When an Y_Ga[0] center in Y₂GaSi₂ (P4/mbm, No. 127) (30 atoms per supercell, pure elements as reference) is calculated with DFT (PBEsol) (remark: doubtful), the defect formation energy is 0.38 eV.
We ran DFT (PBEsol) on an Oᵢ[0] center in body-centered cubic strontium (32 atoms per supercell, pure elements as reference) and found that its defect formation energy is -5.20 eV.
When a V_C[0] center in Ti₄GeC₂P (P6̄m2, No. 187) (32 atoms per supercell, pure elements as reference) is calculated with DFT (PBEsol), the defect formation energy is 2.79 eV.
When a Cuᵢ[0] center in Al₇As₅Sb₂ (Cm, No. 8) (28 atoms per supercell, pure elements as reference) is calculated with r2SCAN meta-GGA, the defect formation energy is 1.70 eV.